Crystal	Space group	Method	Remark	Conduction-band effective mass [m0]
tetragonal sodium metaborate	#122	SCAN+rVV10	-	0.55
trigonal ThNa₂As₂	#164	DFT-PBEsol	-	0.52
Ca3SnF2	Cmcm	r²SCAN+D3(BJ)	doubtful	0.66
monoclinic In₂Cu₂SeSTe₂	#5	r²SCAN+D3(BJ)-ATM	doubtful: the gap is so narrow that the bands may be inverted	0.05
hexagonal rubidium dichloroiodide	#194	DFT-PBEsol	-	0.96
Te3SeO8	Ama2	r²SCAN+D3(BJ)	doubtful	1.26
monoclinic silver metaborate	#9	DFT-r2SCAN	-	0.84
rhombohedral AgK₂Rb₃Sb₂	#166	DFT-PBEsol	-	0.17
orthorhombic RbLi₂PSe₂S₂	#42	TASK	-	0.72
triclinic MgRbAsBr₃Cl₃	#1	DFT (LDA)	-	1.00
monoclinic Cd₂Ge₂P₃As	#5	DFT-r2SCAN	-	0.08
orthorhombic Pt₂CdBaO₆	#38	DFT-r2SCAN	-	1.03
rhombohedral LaNaTe₂	#166	optB88-vdW	-	0.46
LiNbIrTl	F-43m	DFT-r2SCAN	-	0.38
cubic InAuYLi	#216	DFT-HSE06	doubtful: the gap is so narrow that the bands may be inverted	0.42
tetragonal ScLuO₂S	#99	DFT-PBEsol	-	0.77
trigonal Hf₂LiN₃	#164	DFT-r2SCAN	-	0.64
orthorhombic MgCaS₂	#63	DFT-r2SCAN	-	0.57
rhombohedral YCsSe₂	#160	N12	-	0.54
triclinic La₃Cs₃Te₂S₄	#1	TM	doubtful	0.68
orthorhombic calcium selenate	#31	DFT-HSE06	-	0.56
Rb2P3N3	Fmmm	DFT-r2SCAN	-	0.34
tetragonal AlB₂N₂P	#119	DFT (LDA)	-	0.34
BaAg2SeTe	P3m1	DFT-PBEsol	-	0.09
monoclinic SrH₂PbO₂Br₂	#8	LAK	-	0.64
monoclinic lanthanum dititanate	#12	DFT-HSE06	-	1.91
SrAl2Po4	I422	DFT-PBEsol	-	0.23
orthorhombic Ga₃Y₂N₅	#44	DFT-r2SCAN	-	0.88
monoclinic Zn₂CdMgTe₂S₂	#3	r²SCAN+D3(BJ)	-	0.18
Rb2MnGeS4	I-42m	DFT-PBEsol	-	0.75
cubic BiBaNa	#216	DFT-r2SCAN	-	0.18
orthorhombic TlLiCl₂	#63	WC	-	0.56